Calculated properties

## Mo$_2$CrS$_2$Se$_4$ [#156]
hybrid DFT (HSE06) results
remark: not the ground state; doubtful: it includes the strain energy of another functional's geometry
ΔH$_f$: -0.55 eV/atom

## ordered PbS$_{0.2}$Te$_{0.8}$ [#12]
SevenNet-l3i5 (machine-learned potential) results
ΔH$_f$: -0.43 eV/atom

## BaMg3Te4 [P4/mmm]
MACE-MPA-0 (machine-learned potential) results
ΔH$_f$: -0.94 eV/atom

## TiAg$_2$ [#63]
DFT (PBEsol) results
remark: not the ground state
ΔH$_f$: -0.01 eV/atom

## Ca$_2$ScC$_3$ [#71]
rSCAN results
ΔH$_f$: 0.08 eV/atom

## In3AlP3As [Amm2]
PET-MAD-S 1.6 (machine-learned potential) results
ΔH$_f$: -0.44 eV/atom

## SrPdZnGa$_2$ [#119]
vdW-DF-cx results
ΔH$_f$: -0.58 eV/atom

## Ti$_2$InO [#194]
MACE-MPA-0 (machine-learned potential) results
ΔH$_f$: -1.37 eV/atom

## TiCuGeSi [#129]
DFT (PBEsol) results
ΔH$_f$: -0.46 eV/atom

## HfPtGa [P63/mmc]
BEEF-vdW results
ΔH$_f$: -0.82 eV/atom

## MnHfF$_6$ [#148]
r2SCAN+rVV10 results
remark: doubtful: it relaxed to a cell whose proportions differ from the given one's by over 8%
ΔH$_f$: -3.65 eV/atom

## BaIrPdO$_6$ [#149]
DFT (PBEsol) results
ΔH$_f$: -1.17 eV/atom

## RbAlC2O6 [R-3]
DFT (LDA) results
ΔH$_f$: -2.24 eV/atom

## Mg$_2$Ru$_2$P [#127]
PET-OMat-S (machine-learned potential) results
ΔH$_f$: -0.40 eV/atom

## Al3BP3Sb [Amm2]
hybrid DFT (HSE06) results
ΔH$_f$: -0.40 eV/atom

## In$_4$GeS$_3$ [#139]
hybrid DFT (HSE06) results
ΔH$_f$: -0.34 eV/atom